First-principles data

Task: estimate the GGA-PBE result for ordered InP₀.₂₅As₀.₂₅Sb₀.₅ in P3m1 (-1.5% biaxial strain in the (0001) plane).
Answer: atomic volume 32 Å3/atom

Task: estimate the CHGNet 0.3.0 (machine-learned potential) result for In2PAs in P3m1.
Answer: atomic volume 28 Å3/atom